DFT results

formula; space group; theory; V/N [Å3/atom]
AgTeCl; C2/m; r2SCAN+rVV10; 28.8